Computed values

* (110)-oriented silicon in which every top surface atom carries one H atom, etch step (*Si)SiH3 + *Si-H → *Si-*Si + SiH4(g) (SiH4 leaving, with a neighbour's H; once the site has reacted with 2 H2), computational cell spanning 1.25 nm² in the surface plane: r²SCAN+rVV10 (remark: the saddle covers only part of the step) dipole change Δμ per cell along the outward surface normal (TS minus starting surface) 0.42 e Å, Hirshfeld charge of the reacting H in the TS -0.06 e